## CH2C(CH2)N_ads → CH2C(CH)N_ads + H_ads on aluminum-terminated theta-phase CuAl2(001)
r²SCAN+rVV10//rev-vdW-DF2 results
remark: not checked against measurements; the surface itself rearranges
reaction energy relative to isolated adsorbed species, without coadsorbate interactions: 1.25 eV

## the reaction RhCl(PF3)* → RhCl* + PF3* on Rh(111) precovered with 6.0 N per nm², 1.01 nm² cell
optB88-vdW//rev-vdW-DF2 results
remark: this method puts whole depositions too far uphill; the layer rearranges into a lower form than its reference; the layer has a lower arrangement that the search missed
reaction energy relative to isolated adsorbed species, without coadsorbate interactions: -0.09 eV

## wurtzite-type CoO(0001) surface with a bridging OH coverage of 5.7 nm⁻² (model of the native oxide of Co), reaction [C2H3O2]* + HfCl4 → Cl* + [C2H3O2]HfCl3* at a full inhibitor layer of acetic acid (bound by AcOH + OH* → C2H3O2* + H2O; 5.7 per nm²), less one molecule per cell,, 1.40 nm² cell
rev-vdW-DF2//r²SCAN+rVV10 results
remark: not checked against measurements; other bonds change too; this method nearly closes the oxide's gap
adsorbed-product state energy with respect to the isolated reactants: -1.21 eV

## Si(001) 2×1 surface with the first layer replaced by Ge, without co-adsorbates, reaction Si2H5* → SiH2* + SiH3* (decomposition of an adsorbed fragment; the group's SiH3 moves to a surface Ge atom that is three or more bonds from its site, and its Si atom bonds to a surface Ge atom that is two bonds from its site) at the two atoms of one dimer (Ge-Si2H5 and Ge-H), 2.36 nm² cell
HSE06-D3(BJ)//r²SCAN+rVV10 results
remark: not checked against measurements; a state with two lone dangling bonds may have a lower, spin-polarized form
ΔE_rxn: 0.22 eV

## amorphous Al2O3 with 7.2 OH per nm², reaction [C3H4F3S]* + MoCl5 → Cl* + [C3H4F3S]MoCl4 at a full inhibitor layer of CF3C2H4SH (bound by CF3C2H4SH + OH* → C3H4SF3* + H2O; 2.7 per nm²), 1.11 nm² cell
HSE06-D3(BJ)//r²SCAN+rVV10 results
remark: not checked against measurements; one patch of a glass that a learned potential made; the slab has a lower form
E(separated products) − E(separated reactants): -0.66 eV

## elementary step CH2CHCCH* + O* → CHCHCCH* + OH* on Ir(211)
optB88-vdW//rev-vdW-DF2 results
remark: not checked against measurements
reaction energy relative to isolated adsorbed species, without coadsorbate interactions: 0.15 eV

## conversion of Ru(PF3)* to PF3* and Ru* on the oxygen-covered (9.8 atoms/nm²) (0001) face of ruthenium, 1.02 nm² cell
rev-vdW-DF2 results
remark: this method puts whole depositions too far uphill; the layer rearranges into a higher form than its reference, and a lower one may exist
reaction energy relative to isolated adsorbed species, without coadsorbate interactions: 0.09 eV

## surface dissociation step CCCC(ad) → 2 C2(ad) on CoAl(110), Al/Co termination
RPBE//rev-vdW-DF2 results
remark: not checked against measurements; the program warned about an electronic state
reaction energy relative to isolated adsorbed species, without coadsorbate interactions: 0.47 eV

## the reaction Al(CH3O)Cl* → Al(CH3O)* + Cl* on Al-terminated Al3Ta(110)
RPBE//rev-vdW-DF2 results
remark: this method puts whole depositions too far uphill
reaction energy relative to isolated adsorbed species, without coadsorbate interactions: 0.82 eV

## amorphous Ta2O5 surface with an OH density of 4.7 nm⁻², reaction [C2H3O2]* + MoO2Cl2 → Cl* + [C2H3O2]MoO2Cl* at a full inhibitor layer of acetic acid (bound by AcOH + OH* → C2H3O2* + H2O; 3.9 per nm²), less one molecule per cell,, 1.27 nm² cell
r²SCAN+rVV10 results
remark: not checked against measurements; in the adsorbed product the ligand only bridges to the surface; one patch of a glass that a learned potential made; the slab has a lower form
adsorbed-product state energy with respect to the isolated reactants: -1.27 eV

## the reaction CH2NH* → CH2* + NH* on Hf/N-terminated HfN(100)
RPBE//rev-vdW-DF2 results
remark: not checked against measurements; the program warned about an electronic state
reaction energy relative to isolated adsorbed species, without coadsorbate interactions: 0.37 eV

## clean (100) surface of TiN, reaction [C6H6N]* + HfCl4 → Cl* + [C6H6N]HfCl3 at a full inhibitor layer of aniline (bound by aniline → C6H6N* + ½ H2; 4.5 per nm²), 1.78 nm² cell
optB88-vdW//r²SCAN+rVV10 results
remark: not checked against measurements; other bonds change too
E(separated products) − E(separated reactants): 1.41 eV